Calculated properties

B diffusion into the Al-terminated θ-CuAl2(001) surface, 1.4 B nm⁻², initial state: lowest-energy site ≤ 2.15 Å deep, final state: lowest-energy site 2.15–4.3 Å deep
functional: RPBE + harmonic transition-state theory on rescaled rev-vdW-DF2 geometries and vibrations
remark: not checked against measurements
log₁₀(k/s⁻¹) at 200 °C: 9.6
log₁₀(k/s⁻¹) at 300 °C: 10.2
log₁₀(k/s⁻¹) at 400 °C: 10.6

amorphous SiBCN with 8% H (modelled as Si28B24N54C8H10), reaction Si-C + NH3 → Si-NH2 + H-C of one molecule with one Si-C bond, at one 1.93 Å bond picked for a low transition state, with the attacked Si bonded to 3 N and 1 C, and the leaving C to 2 B and 2 Si at angles of 95°, 112° and 129° to the bond
functional: transition-state theory on r2SCAN+rVV10
remark: not checked against measurements; the glass is a bond-switching model; this glass's gap and easiest reactions may be those of defects; no tunnelling or back reaction
log10 of the first-order rate constant in s⁻¹ at 400 °C for a molecule adjacent to the bond: 4.0
reaction rate per bond at 400 °C in equilibrium with a gas reservoir at 1 bar (log10 of the value in s⁻¹): 0.9
log10 of the first-order rate constant in s⁻¹ at 900 °C for a molecule adjacent to the bond: 7.7
reaction rate per bond at 900 °C in equilibrium with a gas reservoir at 1 bar (log10 of the value in s⁻¹): 2.4

the gas-phase reaction Al(C2H5)2(EtCp) → Al(cyclo[C(CH2CH2)CHCHCHCH])(C2H5) + C2H6
functional: transition-state theory on r2SCAN-D4//PBE0-D3(BJ) with Lindemann falloff
remark: the same calculation in ωB97M-V missed its lab check on main-group rates
log10 of the pressure-dependent rate constant in s⁻¹ at 300 °C and 100 Pa of N2: -4.4

amorphous Si42C10O64 cell representing H-free SiOC with 9 at.% C, reaction Si-C + H2 → Si-H + H-C of one molecule with one Si-C bond, local environment of one typical 1.92 Å bond: 2 O and 2 C around the attacked Si, 4 Si around the leaving C, whose remaining bonds make 100°, 110° and 113° with that bond
functional: transition-state theory on r2SCAN+rVV10
remark: not checked against measurements; the glass is a bond-switching model; other bonds change too; may be several orders of magnitude too high; no tunnelling or back reaction
log10 of the first-order rate constant in s⁻¹ at 25 °C for a molecule adjacent to the bond: -12.5
reaction rate per bond at 25 °C in equilibrium with a gas reservoir at 1 bar (log10 of the value in s⁻¹): -46.0

gas-phase reaction Al(CH3CH(CH2)CH3)2(CH3O) → Al(CH3CH(CH2)CH3)(CH3O)(CH3) + CH3CHCH2
functional: transition-state theory on CCSD(T)//PBE0-D3(BJ) with Lindemann falloff
remark: the same calculation in ωB97M-V missed its lab check on main-group rates
log10 of the pressure-dependent rate constant in s⁻¹ at 300 °C and 100 Pa of N2: -2.3

H12Si108 model of a-Si:H with 10% H, reaction Si-H + H2O → Si-OH + H2 of one molecule with one Si-H bond, at one 1.5 Å bond picked for a low product, with the attacked Si bonded to 1 H and 3 Si, and the leaving H to 1 Si
functional: transition-state theory on r2SCAN+rVV10
remark: not checked against measurements; a learned potential made the glass; may be several orders of magnitude too high; no tunnelling or back reaction
log10 of the first-order rate constant in s⁻¹ at 25 °C for a molecule adjacent to the bond: -10.1

fluorosilicate glass (SiOF) with 7% F (modelled as Si36F8O68), reaction Si-F + H2 → Si-H + HF of one molecule with one Si-F bond, at one 1.59 Å bond picked for a low transition state, with the attacked Si bonded to F at 1.59, O at 1.61, O at 1.61 and O at 1.61 Å, and the leaving F to 1 Si
functional: transition-state theory on r2SCAN+rVV10
remark: not checked against measurements; the glass is a bond-switching model; may be several orders of magnitude too high; no tunnelling or back reaction
log10 of the first-order rate constant in s⁻¹ at 25 °C for a molecule adjacent to the bond: -33.5
reaction rate per bond at 25 °C in equilibrium with a gas reservoir at 1 bar (log10 of the value in s⁻¹): -36.3

outward B diffusion at Ru(0001), boron at 1.7 atoms per nm², moving from its lowest energy minimum at depths of 2.15 to 4.3 Å to its lowest at depths up to 2.15 Å
functional: BEEF-vdW + harmonic transition-state theory on rescaled rev-vdW-DF2 geometries and vibrations
remark: not checked against measurements
log₁₀(k/s⁻¹) at 200 °C: -7.8
log₁₀(k/s⁻¹) at 300 °C: -4.2
log₁₀(k/s⁻¹) at 400 °C: -1.6

inward diffusion of F at the Si-terminated NiSi2(111) surface, 2.0 F atoms/nm², from its most stable site on the surface to that up to 2.58 Å deep
functional: BEEF-vdW + harmonic transition-state theory on rescaled rev-vdW-DF2 geometries and vibrations
remark: not checked against measurements; a whole plane shifted sideways, so it may depend on the slab's size; a lower route may have been missed
log₁₀(k/s⁻¹) at 200 °C: -34.9
log₁₀(k/s⁻¹) at 300 °C: -26.7
log₁₀(k/s⁻¹) at 400 °C: -20.9

the gas-phase reaction Al(CH3)ClI → AlCl + CH3I
functional: transition-state theory on ωB97M-V//PBE0-D3(BJ) with Lindemann falloff
remark: this method missed its lab check on main-group rates; the program warned about an electronic state
log10 of the pressure-dependent rate constant in s⁻¹ at 300 °C and 100 Pa of N2: -23.2

migration of atomic fluorine out toward the stepped (321) face of molybdenum, fluorine at 1.8 atoms per nm², moving from its lowest energy minimum at depths of 2.15 to 4.3 Å to its lowest at depths up to 2.15 Å
functional: BEEF-vdW + harmonic transition-state theory on rescaled rev-vdW-DF2 geometries and vibrations
remark: not checked against measurements
log₁₀(k/s⁻¹) at 200 °C: 11.1
log₁₀(k/s⁻¹) at 300 °C: 11.4
log₁₀(k/s⁻¹) at 400 °C: 11.7

inward diffusion of H at the ferromagnetic Ni(111) surface, 2.1 hydrogen atoms nm⁻², surface to subsurface (depth ≤ 2.15 Å), most stable site in each region, no quantum tunneling
functional: BEEF-vdW + harmonic transition-state theory on rescaled rev-vdW-DF2 geometries and vibrations
log₁₀(k/s⁻¹) at 200 °C: 4.7
log₁₀(k/s⁻¹) at 300 °C: 6.2
log₁₀(k/s⁻¹) at 400 °C: 7.2

gas-phase reaction NH2CH2CH2NH2 → CH2CHNH2 + NH3
functional: transition-state theory on ωB97M-V//PBE0-D3(BJ) with Lindemann falloff
remark: this method missed its lab check on main-group rates
log10 of the pressure-dependent rate constant in s⁻¹ at 300 °C and 100 Pa of N2: -13.9

gas-phase reaction Si(CH3)3(OCH(CH2N(CH3)2)(CH3)) → CH3CHCHN(CH3)CH3 + Si(CH3)3(OH)
functional: transition-state theory on ωB97M(2)//PBE0-D3(BJ) with Lindemann falloff
remark: the same calculation in ωB97M-V missed its lab check on main-group rates
log10 of the pressure-dependent rate constant in s⁻¹ at 300 °C and 100 Pa of N2: -10.0

hydrogenated amorphous silicon carbide (SiC:H) with 42% H (modelled as Si40C44H60), reaction Si-H + H2O → Si-OH + H2 of one molecule with one Si-H bond, at one 1.48 Å bond picked as typical, with the attacked Si bonded to H at 1.48, C at 1.92, C at 1.93 and C at 2.03 Å, and the leaving H to 1 Si
functional: transition-state theory on r2SCAN+rVV10
remark: not checked against measurements; the glass is a bond-switching model; may be several orders of magnitude too high; no tunnelling or back reaction
log10 of the first-order rate constant in s⁻¹ at 25 °C for a molecule adjacent to the bond: -20.9
reaction rate per bond at 25 °C in equilibrium with a gas reservoir at 1 bar (log10 of the value in s⁻¹): -25.5

organosilicate glass (SiCOH) with CH2 as a quarter of its bridges (modelled as Si32C16O48H32), reaction Si-O + NH3 → Si-NH2 + H-O of one molecule with one Si-O bond, at one 1.62 Å bond picked for a low transition state, with the attacked Si bonded to 4 O, and the leaving O to 2 Si at an angle of 135° to the bond
functional: transition-state theory on r2SCAN+rVV10
remark: not checked against measurements; the glass is a bond-switching model; may be several orders of magnitude too high; no tunnelling or back reaction
log10 of the first-order rate constant in s⁻¹ at 25 °C for a molecule adjacent to the bond: -9.1
reaction rate per bond at 25 °C in equilibrium with a gas reservoir at 1 bar (log10 of the value in s⁻¹): -15.2